Computed values

We ran r2SCAN+SOC on a neutral Sb-on-As antisite (next to 1 Al and 3 Ga) in Ga2Al2AsSb3 in Pm (32-atom cell) and found that its theoretical largest energy gap near the Fermi level is 0.792 eV and its theoretical occupied-unoccupied gap is 0.792 eV.
When a neutral S vacancy (2-fold site) in AuSbS2 in P-1 (32-atom cell) is calculated with HSE12s, the theoretical largest energy gap near the Fermi level is 1.510 eV and the theoretical occupied-unoccupied gap is 1.510 eV.
We ran sX-LDA on Rb2NaAsF6 in Fm-3m, #225 and found that its theoretical largest energy gap near the Fermi level is 5.707 eV and its theoretical occupied-unoccupied gap is 5.707 eV.
We ran HSE06+D3(BJ) on Tl replacing Sn (site 1 of 2) in CdSnO2 in P2_1/m, #11 (substitution level 1/8) and found that its theoretical largest energy gap near the Fermi level is 1.272 eV and its theoretical occupied-unoccupied gap is 0.000 eV.
We ran DFT-HSE06 on Mg substituting for Tl in Fr2TlRhF6 in Fm-3m (1 in 4) (remark: doubtful) and found that its theoretical largest energy gap near the Fermi level is 1.508 eV.
We ran DFT-HSE06 on BeCdSe2 in I-42d, #122 and found that its theoretical largest energy gap near the Fermi level is 2.778 eV and its theoretical occupied-unoccupied gap is 2.778 eV.
We ran GW (G0W0 from HSE06) on alpha-Zn3P2 in P42/nmc and found that its theoretical largest energy gap near the Fermi level is 1.303 eV and its theoretical occupied-unoccupied gap is 1.303 eV. When it is measured, the band gap is 1.5 eV (tetragonal, direct).
We ran HSE06+D3(BJ) on beta-As2Te3 in R-3m, #166 and found that its theoretical largest energy gap near the Fermi level is 0.279 eV and its theoretical occupied-unoccupied gap is 0.279 eV. Experiment gives As2Te3 (C2/m) a band gap of 1.0 eV (298 K).